First-principles data

Calculations on a Ga atom (bonded to 5 O; 2.59 Å from the defect) at interstitial H (charge -1; as a hydroxyl; nearest metals Zn at 2.5 Å, Ga at 2.6 Å, In at 2.7 Å, Zn at 2.8 Å and Ga at 3.0 Å) in InGaZnO4 in a low-density amorphous state at 5.53 g/cm³ with HSE06 on r2SCAN geometries (remark: such values missed their lab check; a learned potential made the glass; the structure isn't a minimum in HSE06; metals trap two of the electrons, and in HSE06 such forms are almost never as stable as charge +1; includes a lasting rearrangement of the glass) yield a ⁷¹Ga quadrupole coupling constant (C_Q) of -19.2 MHz.